formula & symmetry & case & theory & remark & result & measured \\
\hline
GaAl$_{5}$P$_{5}$As & #156 & -2.4% biaxial strain in the (0001) plane & DFT-PBEsol & - & volume 20.1 Å^3/atom & - \\
YInPt$_{2}$O$_{7}$ & #74 & - & DFT-PBEsol & - & polycrystalline shear wave velocity 3.269 km/s; Debye temperature derived from elastic moduli 480.2 K & - \\
C5H6N2O4 & P-1 & +3% biaxial strain in the (010) plane & HSE06+D3 & - & d$_{max}$ from O to its first coordination shell 1.261 Å & - \\
Ca$_{4}$Ir$_{2}$Ni$_{2}$AlGa & #5 & - & DFT-PBEsol & - & density ρ 6.511 g/cm^3; average nearest-neighbor distance ⟨d$_{NN}$⟩ 2.662 Å; lattice constant a 9.731 Å; cell length b 5.437 Å; cell length c 8.029 Å; conventional-cell β 114.3 degrees & - \\
Ti3GaC & Pm-3m & - & PET-OMat-S (machine-learned potential) & - & lowest ω$_{opt}$(Γ) (< 0 if imaginary) 167.5 cm⁻¹ & - \\
cubic diamond (C) & - & - & GFN1-xTB (tight binding) & - & bulk modulus B$_{0}$ 530 GPa & bulk modulus = 442 GPa (diamond) \\
Ir$_{3}$Mg$_{4}$ & #166 & - & PET-OMat-S (machine-learned potential) & doubtful: it relaxed to a cell whose proportions differ from the given one's by over 8%; without LO-TO splitting & highest Γ-point phonon frequency 324 cm⁻¹ & - \\
In2Al4As5Bi & P3m1 & -1.5% biaxial strain in the (0001) plane & AM05 & - & computed VBM–CBM gap 0.00 eV & - \\
Zr3Se2 & I4/mmm & - & GFN1-xTB (tight binding) & doubtful: it relaxed to a cell whose proportions differ from the given one's by over 8% & computed VBM–CBM gap 0.00 eV & - \\
Na2MgGeS4 & I-42m & - & PET-MAD-S 1.6 (machine-learned potential) & - & G$_{VRH}$ 14.97 GPa; E$_{Hill}$ 39.13 GPa; elastic constant C$_{11}$ 48.57 GPa; elastic constant C$_{12}$ 25.32 GPa; elastic constant C$_{13}$ 13.51 GPa; elastic constant C$_{33}$ 113.5 GPa & - \\
Pt2GeSi2 & P63/mmc & - & MACE-MPA-0 (machine-learned potential) & - & lowest ω$_{opt}$(Γ) (< 0 if imaginary) 45.59 cm⁻¹ & - \\
Au$_{2}$SiO$_{3}$ & #11 & - & rev-vdW-DF2 & - & density ρ 8.976 g/cm^3; average nearest-neighbor distance ⟨d$_{NN}$⟩ 1.812 Å; lattice constant a 3.008 Å; cell length b 12.28 Å; cell length c 4.942 Å; conventional-cell β 107.6 degrees & - \\
C$_{6}$H$_{8}$Cl$_{2}$N$_{2}$Ni & #13 & - & DFT-HSE06 & - & CBM effective mass 2.06 m₀ & - \\
cubic MoC & - & - & PBEsol+DMFT & - & largest paramagnetic-state d-shell local moment at long times 0.102 Bohr magnetons; highest instantaneous on-site magnetic moment of the d electrons 1.734 Bohr magnetons; mass enhancement m*/m 1.108 & - \\
Ca$_{3}$SiO$_{5}$ & #140 & - & MACE-MPA-0 (machine-learned potential) & - & bulk modulus B$_{0}$ 95 GPa & - \\
Ca$_{3}$Y & #123 & - & PET-OMAD-S (machine-learned potential) & - & energy relative to the P4/nmm phase 44.25 meV atom⁻¹ & - \\